Simulation summary

Ir interstitial in a-W$_2$N (optimized from starting points in the largest free-volume pockets, avg. over sites) was studied in r²SCAN (remark: this method missed its lab check; a learned potential made the glass; the glass settled further at some sites; single hops understate the barrier to diffusion), where its single-hop diffusion barrier, easiest hop equals 1.81 eV and its dissolution energy at the saddle point of the lowest-barrier hop, relative to bulk Ir equals 2.02 eV.

Within scalar-relativistic r2SCAN, an isolated system of one neutral vanadium atom and one neutral platinum atom (state: lowest found, energy reference: free atoms) (remark: not checked against measurements; r2SCAN's free V atom has a configuration that isn't the lowest in CCSD(T); lacks spin-orbit coupling, which matters here) is found to have an interatomic potential at 1 Å of 142.4 eV, an interatomic potential at 1.1 Å of 85.85 eV, an interatomic potential at 1.2 Å of 51.24 eV, an interatomic potential at 1.3 Å of 29.46 eV, an interatomic potential at 1.4 Å of 15.97 eV and an interatomic potential at 1.5 Å of 7.679 eV.

the reaction SiClF$_2$* → SiF$_2$* + Cl* on Ru/Si-terminated CsCl-type RuSi(110) was studied in RPBE//rev-vdW-DF2 (remark: not checked against measurements), where its ΔE of reaction with adsorbates at infinite separation equals 0.54 eV.

The reaction C2H4(g) → C2H4* (addition to dangling bonds; one C atom bonds to each site) at two top atoms that surface each other across a trough (bare Si and bare C) on 4H-SiC(11$\bar{2}$0) with H on all other sites (A = 1.07 nm² per surface cell) was studied in HSE06-D3(BJ)//r2SCAN+rVV10 (remark: not checked against measurements), where its product energy referenced to the separated reactants equals -3.97 eV.

Within ωB97X-D3(BJ), gaseous TiCl3(OCH2CF3)⁻ (doublet, anion of: trichloro(2,2,2-trifluoroethoxo)titanium) is found to have a maximum Cl–Ti–O valence angle of 120 °.

Within PBEsol + Landauer transport, the (22-41) twin boundary in WC-type MoP (remark: the same calculation in r2SCAN missed its lab check on pure metals' clean boundaries) is found to have an AR of 3.29 fΩ m², a R̄ of 67.6 % and an area-normalized Landauer conductance of 0.2052 ×10¹⁵ S/m².

Within rev-vdW-DF2//r2SCAN+rVV10, the reaction RuCpEt(CO)2 → Ru(C5H5)(CO)2* + Et* (RuCpEt(CO)2 = dicarbonyl(cyclopentadienyl)(ethyl)ruthenium) on Pt (111), bare (A = 1.07 nm² per cell) (remark: not checked against measurements; its electronic state is in doubt) is found to have a reaction energy from the separated reactants to the adsorbed products of -3.11 eV.

Within HISS, substitutional N at the O site in amorphous InGaZnO$_4$ (oxygen position formerly bound to gallium (1.89 Å), zinc (2.02 Å) and indium (2.18 Å)) (remark: a learned potential made the glass; not checked against measurements, and a related check on crystals missed; one site in one model) is found to have a V_O filling energy per ½N$_2$ (charge 0 vacant, -1 occupied, ε$_F$ at the CBM, negative if energy is released) of -1.22 eV and a V_O filling energy per ½N$_2$ (charge +2 vacant, -1 occupied, ε$_F$ at the CBM, negative if energy is released) of -1.64 eV.

P_Te point defect in suspended monolayer 2H-MoTe$_2$ was studied in rev-vdW-DF2 (remark: such values missed their lab check), where its (+/0) charge transition level above the VBM equals -0.11 eV, its (+/0) charge transition level below the CBM equals 1.21 eV, its defect level ε(+1/0) with respect to the vacuum level equals -5.19 eV, its (0/-) charge transition level above the VBM equals 0.46 eV, its (0/-) charge transition level below the CBM equals 0.65 eV and its defect level ε(0/-1) with respect to the vacuum level equals -4.62 eV.

Within harmonic transition-state theory on r2SCAN+rVV10//rev-vdW-DF2, the dissociation of adsorbed NHNH into adsorbed NHN and H on Mo/N-terminated β-Mo$_2$N(001) (remark: the same calculation in rev-vdW-DF2 missed its lab check on barriers) is found to have a log₁₀ of the forward rate constant k$_f$ (s⁻¹) at 200 °C of 2.7, a log₁₀ of the forward rate constant k$_f$ (s⁻¹) at 300 °C of 4.6, a log₁₀ of the forward rate constant k$_f$ (s⁻¹) at 400 °C of 5.9, a log10 of the reverse rate constant in s⁻¹ at 300 °C, per site at unit coverages of 2.3 and a log10 of the reactive uptake coefficient per gas-surface collision at T = 300 °C of 0.0.

Within r2SCAN+rVV10, BMe3 adsorbed on bare NiSi(010), in the setting Pnma, whose b is the shortest axis (molecular adsorption, coverage 0.89 nm⁻²) (remark: the thin slab distorts; the surface is metastable, as it has a lower form) is found to have a sum of the net atomic Bader charges over the adsorbate of -0.43 e and a ΔΦ of -0.62 eV.

Within r2SCAN-D4/SMD//B3LYP-D4, the aqueous cleavage of the Si-Si bond of SiH2(OH)-Si(OH)3 (a cluster model of silicon) by HF2⁻ (3 further explicit waters, etchant at 1 mol/L, associative path) (remark: this method missed its lab check) is found to have a free energy of the pre-reaction complex with respect to the isolated reactants at 25 °C of -9.2 kJ mol⁻¹, a ΔG at 25 °C from the separated reactants to the first transition state (Si–F bond formation with hydrogen transfer) of 46.4 kJ mol⁻¹, a G(first intermediate, adduct) − G(separated reactants) at 25 °C of -5.3 kJ mol⁻¹, a free energy of the second transition state (formation of the Si–F bond) relative to the isolated reactants at 25 °C of 70.4 kJ mol⁻¹, a ΔG(IM2) relative to isolated reactants (adduct, T = 25 °C) of 43.0 kJ mol⁻¹ and a Gibbs energy of the third transition state relative to the separated reactants (Si-Si breaks, 25 °C) of 87.2 kJ/mol.

the gas-phase dissociation RhH(chd)⁺ (rearranged) → Rh(chd)⁺ + H (chd: 1,3-cyclohexadiene) was studied in ωB97M-V//ωB97X-D3(BJ) (remark: not checked against measurements), where its 0 K dissociation energy equals 2.36 eV.

Si–Si bond breaking by F⁻ attack on Si(SiH$_3$)$_2$(OH)-SiH$_3$ in water (cluster model for Si) (with 3 extra explicit water molecules and 1 M etchant, via an associative route other than the lowest route identified) was studied in PBE0-D3(BJ)/SMD//B3LYP-D4 (remark: this method missed its lab check; rough, as a constrained structure stands in for a saddle), where its Gibbs free energy barrier at 25 °C (largest rise from the reactants or any preceding minimum) equals 79.4 kJ mol⁻¹.

Within r2SCAN+rVV10, N2 adsorbed on fluorinated monoclinic HfO2(-111), with 18.3 F per nm² (coverage 0.76 per nm², intact) (remark: the surface is metastable, as it has a lower form) is found to have a d$_{min}$(N_ads-Hf_surf) of 2.93 Å and a largest change in nitrogen-nitrogen bond length on adsorption of -0.001 Å.

the reaction RuCp2* → Ru(Cp)* + (Cp)* on Ru(10-15) was studied in harmonic transition-state theory on optB88-vdW//rev-vdW-DF2 (remark: the same calculation in rev-vdW-DF2 missed its lab check on barriers; DFT didn't follow the whole path), where its log₁₀ of the forward rate constant k$_f$ (s⁻¹) at 200 °C equals 10.1, its log₁₀ of the forward rate constant k$_f$ (s⁻¹) at 300 °C equals 10.4, its log₁₀ of the forward rate constant k$_f$ (s⁻¹) at 400 °C equals 10.7, its log10 of the reverse rate constant in s⁻¹ at 300 °C, per site at unit coverages equals -3.8 and its log10 of the reactive uptake coefficient per gas-surface collision at T = 300 °C equals 0.0.

the gas-phase reaction between WOCl$_4$ and BH$_3$ yielding the addition product WH(BH$_2$O)Cl$_4$ was studied in transition-state theory with Eckart tunneling on ωB97M-V//ωB97X-D3(BJ) (remark: not checked against measurements; may be far slower at low pressure), where its log10 k at 100 °C (high-pressure limit, k in cm³ molecule⁻¹ s⁻¹) equals -14.0, its log10 k at 200 °C (high-pressure limit, k in cm³ molecule⁻¹ s⁻¹) equals -13.7, its log10 k at 300 °C (high-pressure limit, k in cm³ molecule⁻¹ s⁻¹) equals -13.5 and its log10 k at 400 °C (high-pressure limit, k in cm³ molecule⁻¹ s⁻¹) equals -13.3.

Within r2SCAN+rVV10, a Si dangling bond (backed by three C) near the interface of SiO2 on 4H-SiC(1-100) (0.2 Å into the 4H-SiC from interface 1, total charge 0, reaction: Si• + H2 → Si-H + H) (remark: one path at one site in one model; the end was held apart, and is no minimum; the same calculation in HSE06 missed its lab check) is found to have an energy of reaction (final minus initial state) of 0.89 eV.

Within RPBE, an individual Rh atom on the (110) surface of W (remark: the same calculation in r2SCAN+rVV10 missed its lab check on barriers) is found to have a lowest-barrier direction's hop activation energy of 0.691 eV.

Within HSE06 (relaxed in HSE06), N on O's site in amorphous In-Ga-Zn oxide (In:Ga:Zn = 1:2:1) (at an O site originally bonded to Ga at 1.82 Å, Ga at 1.90 Å, In at 2.20 Å) (remark: a learned potential made the glass; not checked against measurements, and a related check on crystals missed; one site in one model) is found to have an effective correlation energy U_eff of -0.11 eV.

Within ωB97M-V//ωB97X-D3(BJ), gaseous MoOBr⁺ (cation of: bromooxomolybdenum) is found to have a spin multiplicity of the ground state of 3.

Within ωB97M-V//ωB97X-D3(BJ), the gas-phase dissociation TeEtF⁻ → TeF⁻ + C2H5 (remark: not checked against measurements) is found to have a 0 K dissociation energy of 1.06 eV.

Within HSE06 on r2SCAN+rVV10 geometries, La-doped AlN in the planar-constrained layered hexagonal phase (16.7% cation substitution, dopants sequentially filling neighboring (0001) planes) (relaxed lattice, Al$_{40}$La$_8$N$_{48}$ simulation cell) (remark: not checked against measurements) is found to have a total energy difference with respect to the wurtzite phase of 373.3 meV per formula unit.

Cr on Ti's site in α-Ti (space group P63/mmc) was studied in GGA-PBEsol, where its site-projected magnetic moment at the solute, μ$_{solute}$ equals 2.2 Bohr magnetons and its defect-induced change in total magnetic moment equals 2.7 Bohr magnetons.